Simulation summary

SbP4O12 (No. 2) was studied in r2SCAN, where its valence-band separation Ev1 − Ev2 equals 0.27 eV.
RbNa6BiO6 (No. 166) was studied in r2SCAN, where its valence-band separation Ev1 − Ev2 equals 0.00 eV.
Cs3Pm2TbSe6 (No. 12) was studied in r2SCAN+rVV10, where its valence-band separation Ev1 − Ev2 equals 0.00 eV.
Y3ScO6 (No. 148) was studied in r2SCAN, where its valence-band separation Ev1 − Ev2 equals 0.00 eV.
Within r2SCAN, Ac3Mg2VO9 (No. 164) is found to have a valence-band separation Ev1 − Ev2 of 0.00 eV.
BaSnF4 (No. 129) was studied in r2SCAN+rVV10, where its valence-band separation Ev1 − Ev2 equals 0.19 eV.
InB3O6 (C2) was studied in r2SCAN, where its valence-band separation Ev1 − Ev2 equals 0.14 eV.
Within r2SCAN+rVV10, Cs4HTeBr (I4mm) is found to have a valence-band separation Ev1 − Ev2 of 0.00 eV.
Within r2SCAN+rVV10, BaYAgTeSe2 (No. 63) is found to have a valence-band separation Ev1 − Ev2 of 0.08 eV.
Os2Si3 (Pbcn) was studied in r2SCAN, where its valence-band separation Ev1 − Ev2 equals 0.05 eV.
Within r2SCAN, Li2Al(CO3)(PO4) (No. 11) is found to have a valence-band separation Ev1 − Ev2 of 0.04 eV.
Within r2SCAN, CdP4 (No. 14) is found to have a valence-band separation Ev1 − Ev2 of 0.54 eV.